LDA run on Ti4GeSi (P4/mcc, tetragonal) (remark: doubtful: it includes the strain energy of another functional's geometry) finished: formation energy = -0.7 eV per atom
PET-OMAD-S (machine-learned potential) run on BaPt2GeBi (P21/m, monoclinic) finished: formation energy = -0.7 eV per atom
optPBE-vdW run on La8As3PSe4 (C2, monoclinic) (remark: doubtful: it includes the strain energy of another functional's geometry) finished: formation energy = -1.9 eV per atom
HSE06 run on In4P3As (P3m1, trigonal) finished: formation energy = -0.3 eV per atom
r²SCAN+SOC run on ZrNb2N (P4/nmm, tetragonal) (remark: doubtful: it includes the strain energy of another functional's geometry) finished: formation energy = -0.9 eV per atom
MS1 run on ZrTi3Se8 (P2/m) (remark: doubtful: it includes the strain energy of another functional's geometry) finished: formation energy = -1.2 eV per atom
vdW-DF2 run on LaO2 (P-1, triclinic) (remark: doubtful: it includes the strain energy of another functional's geometry) finished: formation energy = -3.1 eV per atom
PBEsol run on AgCd2BSe4 (I-4) finished: formation energy = -0.3 eV per atom
SevenNet-0 (machine-learned potential) run on CoNiSnSb (Pmma) finished: formation energy = -0.2 eV per atom
HSE06 run on Cu2AlBSe4 (I-4, tetragonal) finished: formation energy = -0.5 eV per atom
PBEsol run on PdPt3In4 (Im-3m, cubic) finished: formation energy = -0.4 eV per atom
PET-OMat-S (machine-learned potential) run on Y6Zn3SiGe2 (C2/m, monoclinic) finished: formation energy = -0.5 eV per atom